Compound & Case & Method & Remark & IR intensity gain per cell, expressed as a single line of equal peak height [km/mol] \\
\hline
a-SiO$_{2}$ with 4.1 surface OH sites per nm² & gain peak (mostly the antisymmetric deformation of CH3 bonded to O) in the infrared difference spectrum (after less before, reacting groups only, field normal to the surface, 20 cm-1 line width) of the step O-H* + Si(nPr)(OMe)3 → O-Si(OMe)3* + C3H8, 1.5 nm² per periodic cell & r2SCAN+rVV10 & not checked against measurements; one small patch, and a learned potential made the glass; the product may have lower forms & 13 \\
pristine W(110) & gain peak (mostly the antisymmetric C-H stretch of CH3 bonded to C) in the infrared difference spectrum (after less before, reacting groups only, field normal to the surface, 20 cm-1 line width) of the step EtSH → SEt* + H* (EtSH dissociates at a bond to H), 1.1 nm² per periodic cell & r2SCAN+rVV10 & not checked against measurements; the product may have lower forms & 6.2 \\
hydroxylated monoclinic HfO$_{2}$($\bar{1}$11) with terminal and bridging OH densities of 2.3 and 2.3 nm⁻² respectively & gain peak (mostly the O-H stretch of weakly hydrogen-bonded OH bonded to Al and Hf) in the infrared difference spectrum (after less before, reacting groups only, field normal to the surface, 20 cm-1 line width) of the step O-H* + AlEt3 → O-AlEt2* + C2H6, 1.3 nm² per periodic cell & r2SCAN+rVV10 & not checked against measurements; the product may have lower forms & 4.0 \\
pristine Ru(0001) & gain peak (mostly the umbrella of CH3 bonded to three Ru) in the infrared difference spectrum (after less before, reacting groups only, field normal to the surface, 20 cm-1 line width) of the step NMe2* → NMe* + CH3* (earlier: NMe2 is adsorbed alone), 1.0 nm² per periodic cell & r2SCAN+rVV10 & not checked against measurements; the product may have lower forms & 15 \\
Si (001) (2×1 phase, H-capped elsewhere) & gain peak (mostly the C-H stretch of CH bonded to C and Si) in the infrared difference spectrum (after less before, reacting groups only, field normal to the surface, 20 cm-1 line width) of the step C2H2(g) → C2H2* (at the two atoms of one dimer (bare Si and bare Si)), 2.4 nm² per periodic cell & r2SCAN+rVV10 & not checked against measurements; the product may have lower forms & 16 \\
bare Cu(111) & gain peak (mostly the bend of NH bonded to C and two Cu) in the infrared difference spectrum (after less before, reacting groups only, field normal to the surface, 20 cm-1 line width) of the step aniline → NHPh* + H* (aniline dissociates at a bond to H), 0.9 nm² cell & r2SCAN+rVV10 & not checked against measurements; the product may have lower forms & 7.2 \\